Computed values

| formula | space group | case | functional | remark | result |
|---|---|---|---|---|---|
| Ti2AlN | P63/mmc | Zn migration by the vacancy mechanism, on Al's site, paired with a vacancy of Al | r²SCAN | not checked against measurements; activation energies built on it missed their lab check | migration barrier (within the (001) plane) 0.76 eV; top of the highest hop in which the guest moves (above the lowest guest-vacancy pair) 0.70 eV |
| MoC | P-6m2 | Ni migration by the vacancy mechanism, on Mo's site, paired with a vacancy of Mo | HSE06 on r²SCAN geometries | not checked against measurements; a hybrid on so coarse a k-mesh is unreliable in a metal; activation energies built on it missed their lab check | migration barrier (within the (001) plane) 2.72 eV |
| diffusion of the pair of substitutional Cu and a vacancy on Al sites along the Σ3 (111)[1-10] symmetric tilt grain boundary in CsCl-type IrAl | - | - | GGA-PBEsol | not checked against measurements | migration barrier (along [1-10]) 1.16 eV; migration barrier (along [11-2]) 1.16 eV; migration barrier in the easiest direction minus the bulk's -1.39 eV; migration barrier in the easiest direction minus the bulk's, plus the segregation energy 1.15 eV |
| MoSi2 | I4/mmm | Rh migration by the vacancy mechanism, on Mo's site, paired with a vacancy of Mo | optB86b-vdW on r²SCAN geometries | not checked against measurements; an upper bound; activation energies built on it missed their lab check | migration barrier (within the (001) plane) 5.65 eV; upper bound on the migration barrier (in all three dimensions) 6.90 eV; top of the highest hop in which the guest moves (above the lowest guest-vacancy pair) 3.61 eV |
| diffusion of the pair of substitutional S and a vacancy on Co sites in bulk CoSi2 | - | - | r²SCAN | this method missed its lab check; a path might leave an antisite behind | migration barrier 2.41 eV |
| tantalum nitride (TaN) | P-62m, no. 189 | Cr_i diffusion | PBEsol on r²SCAN geometries | not checked against measurements; a lower path may be missing | migration barrier (along [001]) 1.13 eV; migration barrier (in all three dimensions) 1.44 eV |
| titanium silicide (Ti5Si3) | P6_3/mcm, no. 193 | Ge_i diffusion | PBEsol on r²SCAN geometries | not checked against measurements | migration barrier (along [001]) 2.47 eV; upper bound on the migration barrier (in all three dimensions) 5.11 eV; solution energy at the highest saddle (against bulk Ge) 2.11 eV; energy of the true interstitial above the lowest form, where it takes a host atom's site 0.06 eV; migration barrier as a true interstitial, never resting on a host atom's site 2.41 eV |
| fcc Au | - | migration of the Ga_Au–Va_Au pair, path: the lowest for long-range travel | r²SCAN | - | migration barrier 0.31 eV |
| diffusion of the pair of substitutional O and a vacancy on N sites along the Σ11 (113)[1-10] symmetric tilt grain boundary in rock-salt TiN | - | - | RPBE | not checked against measurements | migration barrier (along [1-10]) 1.93 eV; migration barrier (along [33-2]) 2.67 eV; migration barrier in the easiest direction minus the bulk's -1.08 eV; migration barrier in the easiest direction minus the bulk's, plus the segregation energy -1.74 eV |
| tungsten nitride (WN) | Pm-3m, no. 221 | Pd_i diffusion | PBEsol on r²SCAN geometries | not checked against measurements | migration barrier (in all three dimensions) 4.28 eV; solution energy at the highest saddle (against bulk Pd) 7.73 eV; energy of the true interstitial above the lowest form, where it takes a host atom's site 0.76 eV; migration barrier as a true interstitial, never resting on a host atom's site 3.52 eV |
| hafnium carbide (HfC) | Fm-3m, no. 225 | vacancy-mediated silicon diffusion, occupying the C lattice site, associated with a missing C atom | r²SCAN | not checked against measurements; activation energies built on it missed their lab check | migration barrier (in all three dimensions) 3.15 eV; top of the highest hop in which the guest moves (above the lowest guest-vacancy pair) 3.00 eV |
| θ-Al2O3 | - | migration of the Hf_Al–Va_Al pair, path: the lowest for long-range travel along one line, charge -2 | GGA-PBEsol | not checked against measurements | migration barrier 2.24 eV |
| IrSi | Pnma | Au migration by the interstitial mechanism, axes b < a < c | RPBE on r²SCAN geometries | not checked against measurements | migration barrier (along [010]) 1.46 eV; migration barrier (in all three dimensions) 2.24 eV; solution energy at the highest saddle (against bulk Au) 3.99 eV; energy of the true interstitial above the lowest form, where it takes a host atom's site 1.15 eV; migration barrier as a true interstitial, never resting on a host atom's site 2.06 eV |
| WSi2 | I4/mmm | Os migration by the interstitial mechanism | optB86b-vdW on r²SCAN geometries | not checked against measurements | migration barrier (within the (001) plane) 2.69 eV; migration barrier (in all three dimensions) 2.98 eV |
| nickel silicide (NiSi2) | Fm-3m, no. 225 | Au_i diffusion | PBEsol on r²SCAN geometries | not checked against measurements | migration barrier (in all three dimensions) 1.78 eV; solution energy at the highest saddle (against bulk Au) 4.99 eV |
| niobium boride (NbB2) | P6/mmm, no. 191 | vacancy-mediated zinc diffusion, occupying the Nb lattice site, associated with a missing Nb atom | RPBE on r²SCAN geometries | not checked against measurements; an upper bound; activation energies built on it missed their lab check | migration barrier (within the (001) plane) 5.14 eV; top of the highest hop in which the guest moves (above the lowest guest-vacancy pair) 0.15 eV |
| diffusion of the pair of substitutional Cu and a vacancy on Ru sites in bulk CsCl-type RuAl | - | - | RPBE | not checked against measurements | migration barrier 2.11 eV |
| Mo3Al intermetallic | Pm-3n, no. 223 | vacancy-mediated sodium diffusion, occupying the Mo lattice site, associated with a missing Mo atom | optB86b-vdW on r²SCAN geometries | not checked against measurements; an upper bound; activation energies built on it missed their lab check | migration barrier (along [010]) 3.83 eV; upper bound on the migration barrier (in all three dimensions) 4.41 eV; top of the highest hop in which the guest moves (above the lowest guest-vacancy pair) 2.07 eV |
| diffusion of the pair of substitutional Ta and a vacancy on Ni sites along the Σ5 (310)[001] symmetric tilt grain boundary in CsCl-type NiAl | - | - | RPBE | not checked against measurements; a lower path may exist | migration barrier (along [001]) 1.90 eV; migration barrier (along [1-30]) 4.41 eV; migration barrier in the easiest direction minus the bulk's -0.46 eV; migration barrier in the easiest direction minus the bulk's, plus the segregation energy -2.31 eV |
| diffusion of the pair of substitutional Mg and a vacancy on Si sites in bulk MnP-type NiSi | - | - | r²SCAN | not checked against measurements | migration barrier 1.34 eV |
| tantalum nitride (Ta4N5) | I4/m, no. 87 | Sb_i diffusion | PBEsol on r²SCAN geometries | not checked against measurements; a lower, disordered structure isn't counted; a lower resting form isn't counted; a lower path may be missing | migration barrier (along [001]) 4.39 eV; upper bound on the migration barrier (in all three dimensions) 4.90 eV; solution energy at the highest saddle (against bulk Sb) 10.99 eV; migration barrier as a true interstitial, never resting on a host atom's site 4.21 eV |
| cubic BAs | F-43m | Ca migration by the interstitial mechanism, path: the lowest for long-range travel, charge +2 | GGA-PBEsol | not checked against measurements | migration barrier 2.27 eV; migration volume (positive if pressure raises the barrier) 2.9 Å³; slope of the migration barrier with tensile biaxial strain in the (001) plane -38 meV/%; slope of the migration barrier with tensile strain under uniaxial stress along [110] (minimum over orientations) -113 meV/%; slope of the migration barrier with tensile strain under uniaxial stress along [110] (maximum over orientations) 76 meV/% |
| titanium carbide (TiC) | Fm-3m, no. 225 | vacancy-mediated sodium diffusion, occupying the Ti lattice site, associated with a missing Ti atom | RPBE on r²SCAN geometries | not checked against measurements; a lower path may be missing; activation energies built on it missed their lab check | migration barrier (in all three dimensions) 4.19 eV; top of the highest hop in which the guest moves (above the lowest guest-vacancy pair) 4.19 eV |
| titanium boride (TiB2) | P6/mmm, no. 191 | vacancy-mediated zirconium diffusion, occupying the Ti lattice site, associated with a missing Ti atom | optB86b-vdW on r²SCAN geometries | not checked against measurements; activation energies built on it missed their lab check | migration barrier (within the (001) plane) 6.25 eV; upper bound on the migration barrier (in all three dimensions) 10.82 eV; top of the highest hop in which the guest moves (above the lowest guest-vacancy pair) 6.25 eV |